DFT results

r2SCAN predicts that CsKH2S2 (space group Pm) (+2% biaxial strain in the (100) plane, other dimensions held) (remark: without LO-TO splitting) has a top optical phonon of 2660 cm-1.